dissociation of adsorbed SiH2SiH2SiH2 into adsorbed SiH2SiH2 and SiH2 on the Si-terminated Mo5Si3(110) surface | rev-vdW-DF2 (remark: the saddle has no imaginary mode on a rigid slab) | Si-Si distance in the transition state (breaking bond) 2.85 Å | net Bader charge on the adsorbate in the transition state -0.42 e | zero-point correction to the forward barrier -0.05 eV
the reaction Si2H6* → 2 SiH3* on Si-terminated C54-TiSi2(111) precovered with 5.9 I per nm², 1.36 nm² cell | rev-vdW-DF2 (remark: the layer has a lower arrangement that the search missed; the saddle has no imaginary mode on a rigid slab; the surface itself rearranges; the layer rearranges into a higher form than its reference, and a lower one may exist) | Si-Si distance in the transition state (breaking bond) 2.96 Å | net Bader charge on the adsorbate in the transition state -0.37 e | zero-point correction to the forward barrier 0.03 eV
*SiH3SiH2 decomposition to *SiH3 + *SiH2 over the Si-terminated (110) facet of Mo3Si already covered by 5.9 O adatoms per nm², A = 1.35 nm² | rev-vdW-DF2 (remark: the layer rearranges into a higher form than its reference, and a lower one may exist) | Si-Si distance in the transition state (breaking bond) 3.27 Å | magnitude of the transition state's imaginary frequency (rigid slab) 94 cm-1 | net Bader charge on the adsorbate in the transition state -0.25 e | zero-point correction to the forward barrier -0.02 eV